{"formula": "the gas-phase dissociative electron attachment e⁻ + InF3(OMe2) → InF3⁻ + Me2O", "xc": "PBE0-D3(BJ)//ωB97X-D3(BJ)", "remark": "not checked against measurements", "thermochemical threshold energy at 0 K [eV]": -1.38}
{"formula": "dissociative electron ionisation of an isolated RhI molecule into Rh⁺, neutral I and 2 outgoing electrons", "xc": "PBE0-D3(BJ)//ωB97X-D3(BJ)", "remark": "not checked against measurements; includes a large, rough spin-orbit shift; an atom's spin-orbit lowering may be too small", "thermochemical threshold energy at 0 K [eV]": 10.19}
{"formula": "WH₂Cl₃⁺ + Cl + 2e⁻ channel in electron ionization of gaseous WH₂Cl₄", "xc": "CCSD(T)//ωB97X-D3(BJ)", "remark": "not checked against measurements", "thermochemical threshold energy at 0 K [eV]": 10.89}
{"formula": "gas-phase dissociative ionization e⁻ + Mo(MeCp)(CO) → Mo(MeCp) + CO⁺ + 2 e⁻", "xc": "B2GP-PLYP-D3(BJ)//ωB97X-D3(BJ)", "remark": "not checked against measurements; a ground state's spin is unsure; spin-contaminated", "thermochemical threshold energy at 0 K [eV]": 16.64}
{"formula": "gas-phase ion-pair formation e⁻ + ZrEtCl3 → ZrEtCl2⁺ + Cl⁻ + e⁻", "xc": "r2SCAN-D4//ωB97X-D3(BJ)", "remark": "not checked against measurements", "thermochemical threshold energy at 0 K [eV]": 8.27}
{"formula": "gas-phase DEA pathway of AlH(OH₂) with AlH⁻ as the ionic fragment and H₂O as the neutral fragment", "xc": "r2SCAN-D4//ωB97X-D3(BJ)", "remark": "not checked against measurements; a structure keeps a stray imaginary mode", "thermochemical threshold energy at 0 K [eV]": 0.01}
{"formula": "I⁻ + W channel in DEA to gaseous WI", "xc": "ωB97M-V//ωB97X-D3(BJ)", "remark": "not checked against measurements; a ground state's spin is unsure", "thermochemical threshold energy at 0 K [eV]": -0.06}
{"formula": "gas-phase dissociative electron attachment e⁻ + SiMe(SiH3) → Si(SiH3)⁻ + CH3", "xc": "r2SCAN-D4//ωB97X-D3(BJ)", "remark": "not checked against measurements", "thermochemical threshold energy at 0 K [eV]": 0.86}
{"formula": "gas-phase dissociative electron attachment e⁻ + MeN=CH2 → CH2NCH2 + H⁻", "case": "parent molecule: N-methylmethanimine", "xc": "CCSD(T)//ωB97X-D3(BJ)", "remark": "not checked against measurements", "thermochemical threshold energy at 0 K [eV]": 3.04}
{"formula": "the gas-phase dissociative electron attachment e⁻ + C2H3 → CH2C⁻ + H", "case": "parent molecule: vinyl radical", "xc": "B2GP-PLYP-D3(BJ)//ωB97X-D3(BJ)", "remark": "not checked against measurements", "thermochemical threshold energy at 0 K [eV]": 2.86}
{"formula": "breakup of a free Zr(OH) molecule into atomic zirconium and OH⁻ on electron capture", "xc": "B2GP-PLYP-D3(BJ)//ωB97X-D3(BJ)", "remark": "not checked against measurements; spin-contaminated; an atom's spin-orbit lowering may be too small", "thermochemical threshold energy at 0 K [eV]": 3.43}
{"formula": "electron-attachment-induced cleavage of vapor-phase SiF₂(NH₃) into neutral SiF(NH₃) and the atomic fluorine anion", "xc": "ωB97M-V//ωB97X-D3(BJ)", "remark": "not checked against measurements", "thermochemical threshold energy at 0 K [eV]": 3.21}